[LDA] TiCo2As2 in P-3m1, +1% uniaxial strain along [1-100]: D(E) averaged from about 0.2 eV below to about 0.2 eV above EF = 0.869 states/eV per atom